Calculations on an Rh atom inserted into amorphous CaMgSi<sub>2</sub>O<sub>6</sub> (average of the lowest-energy sites of the cells) with PBEsol on r²SCAN geometries (remark: not checked against measurements; a learned potential made the glass; this method may prefer other sites) yield a transition level above valence band (+2/+1) of 1.85 eV and a transition level above valence band (+1/0) of 2.21 eV. With optB88-vdW on rev-vdW-DF2 geometries, we obtain for an ordered monolayer of the thiol C18H38S (R-SH → RS* + H*, R = octadecyl, H* on a surface anion) on unfunctionalized MgO(100) (coverage 3.25 molecules nm⁻², 2 per surface cell) (remark: not checked against measurements; protons moved, so the layer isn't quite the equation's product) a reaction energy per molecule (from the uncoated surface and the gas, negative if favourable) of -2.64 eV. With r²SCAN ΔSCF on r²SCAN+rVV10 geometries, we obtain for an N atom (bonded to 2 C and Si, and to Si of the surface; one of 2 alike) of intact adsorbed SiH2(NEt2)2 on bare Si(100), with buckled dimers (p(2×2)) (coverage 0.42 per nm²) (remark: not checked against measurements; partly dissociated, with a bond stretched by over 18%; at best metastable, as a reacted form is lower) a core-level N 1s binding-energy shift (relative to N bonded to 2 C and Si in gaseous SiH2(NEt2)2) of 0.44 eV, an initial-state part of the N 1s shift (relative to N bonded to 2 C and Si in gaseous SiH2(NEt2)2) of 2.66 eV and a final-state (screening) part of the N 1s shift (relative to N bonded to 2 C and Si in gaseous SiH2(NEt2)2) of -2.22 eV. With LAK on r²SCAN geometries, we obtain for a Ga atom (bonded to 5 O; to 4 O without the defect; 3.83 Å from the defect) at interstitial H (charge -1; as H on metal; nearest metals Zn at 1.6 Å, Zn at 1.7 Å, Zn at 2.8 Å, Zn at 2.8 Å and Ga at 3.0 Å) in amorphous In-Ga-Zn oxide (In:Ga:Zn = 2:1:3) (remark: such values missed their lab check; a learned potential made the glass; usually not the lowest form at this charge) a quadrupole coupling C_Q of ⁷¹Ga of 14.6 MHz. With ωB97M-V//ωB97X-D3(BJ), we obtain for the gas-phase ion-pair formation e⁻ + LaH(NMe2)2 → La(NMe2)2⁺ + H⁻ + e⁻ (remark: not checked against measurements) a thermochemical threshold energy at 0 K of 6.79 eV. With B3LYP-D4/C-PCM with no outer waters, we obtain for [Ca(C<sub>6</sub>H<sub>6</sub>O<sub>7</sub>)(H<sub>2</sub>O)<sub>5</sub>]⁰(aq) (dodecahedral, singlet, ligand bound by 1 alcohol OH and 2 carboxyl O, protonated at carboxyl O and coordinated alcohol O; ligand, in any protonation state: citrate) a highest harmonic wavenumber of 3859 cm-1. Calculations on the reaction N-AlMe2* + NH2 → N-AlMe(NH2)* + Me (ligand's substitution by a radical; following N-H* + AlMe3 → N-AlMe2* + CH4; the grafted Al is bonded to one N and one NH2 of the surface) on AlN(10-10), with one NH2 on each top Al and one H on each top N (0.93 nm² cell) with rev-vdW-DF2//r²SCAN+rVV10 (remark: not checked against measurements) yield an adsorption energy before reaction (negative if bound) of -0.37 eV, a reaction energy (from the separated reactants to the separated products) of -1.25 eV, a reaction energy (from the separated reactants to the adsorbed products, before desorption) of -1.44 eV and a desorption energy of the gaseous product of 0.19 eV. With r²SCAN, we obtain for Sc-substituted polar orthorhombic HfO<sub>2</sub> with Sc on 12.5% of cation sites and 3.12% of the O sites vacant to compensate it ((001) film, in-plane biaxial strain +2%, a single quasi-random Hf<sub>28</sub>Sc<sub>4</sub>O<sub>62</sub> configuration, best (lowest) unconstrained path found for reversing P in 32 f.u.) (remark: not checked against measurements; the path passes a structure below both polar states) a switching barrier of 24.3 meV per formula unit. Calculations on an O atom (bonded to 3 Ga at 1.86 to 1.90 Å) (the 2nd highest in coupling of 3 such) in a-Ga-Zn-O (cation ratio Ga:Zn = 5:1) (undefected host, quenched structure no. 7) with r²SCAN (remark: such values missed their lab check; a learned potential made the glass) yield a quadrupole coupling C_Q of ¹⁷O of 5.63 MHz and a field-gradient asymmetry η of 0.45. Calculations on monoclinic (P21/c) Hf0.5Zr0.5O2 with Gd on 6.25% of the cation sites, Ti on 3.12% of the cation sites and compensating vacancies on 1.56% of the O sites (stress-free, one quasi-random Zr15Hf14Gd2TiO63 cell) with LDA yield a mean static permittivity (at fixed strain) of 18.6, a lowest principal static permittivity (at fixed strain) of 15.8, a middle principal static permittivity (at fixed strain) of 19.1 and a highest principal static permittivity (at fixed strain) of 21.0. With harmonic transition-state theory on r²SCAN+rVV10//rev-vdW-DF2, we obtain for cleavage of SiHCl<sub>3</sub>* into SiHCl<sub>2</sub>* + Cl* on a TaSi<sub>2</sub>(10-12) slab terminated by Si and pre-covered by 7.9 CH<sub>3</sub>O per nm² (surface cell area 1.53 nm²) (remark: the same calculation in rev-vdW-DF2 missed its lab check on clean surfaces' barriers; the surface itself rearranges; the layer rearranges into a lower form than its reference; an adsorbed state may be short-lived; the layer has a lower arrangement that the search missed; counts from the reactant's rearranged layer; the top may be too high, as its layer is in a higher form than the reactant's; the search may have missed a lower arrangement of the layer; may include a further rebuilding of the surface; the barrier may be too low, as DFT didn't follow the whole path) a log10 of the forward rate constant in s⁻¹ (200 °C) of 2.3, a log10 of the forward rate constant in s⁻¹ (300 °C) of 4.2 and a log10 of the forward rate constant in s⁻¹ (400 °C) of 5.6. Calculations on (In, F) co-substituted perovskite SrHfO<sub>3</sub> (1 In on Hf sites and 1 F on O sites per 8 formula units) (lowest-energy config. found, stress = 0, SG P1, pseudocubic a ≤ b ≤ c) with LDA (remark: not checked against measurements; includes local shifts around the defects) yield a mean polar displacement of Hf along a of 0.001 Å, a mean polar displacement of Hf along b of 0.005 Å, a mean polar displacement of Hf along c of 0.016 Å and an ionic polarization from formal charges of 1.4 μC/cm². Calculations on a Zn atom (with a share of the trapped electrons; neighbours O at 1.95 and 1.97 Å; H at 1.61 Å; nearest metal In at 2.63 Å; 1.61 Å from the defect) at an O vacancy holding one H (charge -1; as H on metal; the missing O was bonded to 2 In and 2 Zn; nearest metals Zn at 1.8 Å, Zn at 2.0 Å, In at 2.1 Å, In at 2.6 Å and Zn at 3.8 Å) in amorphous InGaZnO<sub>4</sub> (a-InGaZnO<sub>4</sub>) with LAK on r²SCAN geometries (remark: such values missed their lab check; a learned potential made the glass; it may ionize in a larger cell; metals trap two of the electrons, and in HSE06 such forms are almost never as stable as charge +1) yield a quadrupole coupling C_Q of ⁶⁷Zn of 29.5 MHz and a field-gradient asymmetry η of 0.34. With HSE06 ΔSCF on r²SCAN+rVV10 geometries, we obtain for a Ga atom (in C12H31GaN3; bonded to 3 N, and to O of the surface) of reacted Ga(NEt2)3 (turned into C12H31GaN3 (with H from the slab, on O)) on low-cristobalite SiO<sub>2</sub> (101) facet terminated by single silanols at 4.9/nm² (areal coverage of 0.61 per square nanometer) (remark: its lab check passed, but had no case like this; its calibration, in a metal, may not carry over; other products may be lower) a core-level Ga 2p3/2 binding energy (from the vacuum level of the adsorbate-free surface, calibrated to one measured line) of 1123.02 eV. With a mean-field microkinetic model on RPBE//rev-vdW-DF2 (worse than guessing on published processes), we obtain for thermal ALD of Ni2Al3 on Al-terminated Ni2Al3(10-11) from Ni(CH2CHCH2)Cp, then Al(CH3CH(CH2)CH3)3 (doses: 10 Pa for 2 s then 100 Pa for 10 s, with 5 s purges) (remark: this model missed its lab check; growth from the precursor alone may be false; the model has no sink for the precursor's carbon, so any that stays limits growth; no growth of Ni2Al3, with solid C favoured; that may be false, as this functional puts deposition too far uphill) a net Al growth per cycle (200 °C) of 0.00 atoms/nm², a net Ni growth per cycle (200 °C) of 0.00 atoms/nm², a net Al growth per cycle (300 °C) of 0.00 atoms/nm² and a net Ni growth per cycle (300 °C) of 0.0089 atoms/nm². Calculations on a Ge dangling bond (backed by three O) after F addition, near the GeO<sub>2</sub>/Ge(001) interface (distance from interface 2 into the amorphous GeO<sub>2</sub>: 3.6 Å) with r²SCAN (remark: one site in one model; a nearby site is lower; a lower state of another sort isn't counted; the site was built around H, so may be tight; a lower structure may be missing; not checked against measurements) yield a binding energy (positive if bound) relative to interstitial F 4.5 Å into the amorphous GeO2 (Fermi level at the VBM of Ge) of 2.07 eV, a binding energy (positive if bound) relative to interstitial F 4.5 Å into the amorphous GeO2 (Fermi level at mid-gap of Ge) of 1.94 eV and a binding energy (positive if bound) relative to interstitial F 4.5 Å into the amorphous GeO2 (Fermi level at the CBM of Ge) of 1.81 eV. Calculations on the reaction PH3(g) → PH2* + H* (dissociative adsorption; PH2 goes to the Ga atom and H to the N atom) at two top atoms that face each other across a trough (bare Ga and bare N) on bare GaN(10-10) surface (1.32 nm² surface cell) with transition-state theory on RPBE//r²SCAN+rVV10 (remark: r2SCAN+rVV10 missed its lab check on barriers) yield a log10 of the rate constant of crossing the barrier in s⁻¹ (from the adsorbed state, 700 °C) of 11.9 and a log10 of the rate constant of crossing the barrier in s⁻¹ (from the adsorbed state, 900 °C) of 12.1. Calculations on vanadium (V, which isn't a vacancy) on Si's site next to a vacancy of C in 4H-SiC (P63mc) (in its lowest form at each charge) with DD-r²SCAN (remark: the spin is unsure; not checked against measurements) yield a transition level above valence band (+1/0) of 1.67 eV, a pressure coefficient of the transition level's height above the valence band (+1/0) of -5 meV/GPa and a pressure coefficient of the transition level's depth below the conduction band (+1/0) of 8 meV/GPa. With HSE06, we obtain for C on O's site next to Ti on Hf's site in HfO2 (Pca21) (charge -1, spin 1/2, on the O site with 3 Hf at a mean 2.10 Å, about C1 symmetry, nucleus: Ti with 1 C at 1.89 Å and 6 O at 2.07 to 2.38 Å, part of the defect, 1.89 Å from the atom with the most spin) (remark: transition-metal guests' couplings missed their lab check; this charge is never the stable one; the electron may be partly the host's own; the orbital term is left out, and may be large) an axial ⁴⁷Ti hyperfine coupling b (A∥ = a + 2b) of 2.36 MHz. Calculations on Al–P bond cleavage in Al(OH)<sub>2</sub>(H<sub>2</sub>O)-PH<sub>2</sub> (a cluster model of AlP) by HCl in aqueous solution (with 3 extra waters treated explicitly, 1 mol L⁻¹ preassembled etchant, metal first coordinates the incoming group) with ωB97M-V/SMD//B3LYP-D4 (remark: this method missed its lab check; the metal has fewer neighbors than in many solids, so may react far more easily than its film; the metal may hold too few waters; ωB97M-V's barriers on metals are below measured ones) yield a Gibbs energy barrier at 25 °C (largest rise from the reactants or any minimum reached first) of 44.8 kJ/mol and a log10 of the Eyring rate per bond in s⁻¹ (25 °C, 1 mol/L of preassociated etchant) of 4.9. With PBEsol, we obtain for TiSi2 (Cmcm) (C49 structure, axes a < c < b, in tension along [010], other stresses relaxed) a true tensile stress (at 15% tensile strain) of 18.4 GPa, a true tensile stress (at 17.5% tensile strain) of 20.2 GPa, a true tensile stress (at 20% tensile strain) of 21.7 GPa, a true tensile stress (at 22.5% tensile strain) of 22.9 GPa, a true tensile stress (at 25% tensile strain) of 23.5 GPa and a true tensile stress (at 27.5% tensile strain) of 23.0 GPa. Calculations on randomly placed Re atoms on Ru sites in Ru (P6<sub>3</sub>/mmc) (concentration of 25.0 per 100 host sites, no thermal vibrations, isotropic average) with LDA + Kubo-Greenwood on PBEsol geometries yield a residual resistivity of 12.7 μΩ cm and a residual resistivity per defect concentration of 0.51 μΩ cm per % of sites. With ωB97X-D3(BJ), we obtain for the Ti(CH<sub>3</sub>)Cl<sub>2</sub> + SiCl<sub>4</sub> abstraction channel of the gas-phase Ti(CH<sub>3</sub>)Cl<sub>3</sub> + SiCl<sub>3</sub> reaction a Ti-Cl distance (reacting bond in the first reactant) of 2.17 Å, a Ti-Cl Mayer bond order (reacting bond in the first reactant) of 1.15 and a Hirshfeld charge on the Ti in the first reactant of 0.45 e. Calculations on the transition state for C diffusion into Mo(100) (1.3 × 10¹⁴ C atoms/cm², between the preferred subsurface site in the top 2.15 Å and the preferred site 2.15–4.3 Å deep) with rev-vdW-DF2 yield a largest displacement of a host atom of 0.37 Å and a strain energy of the host lattice of 1.63 eV.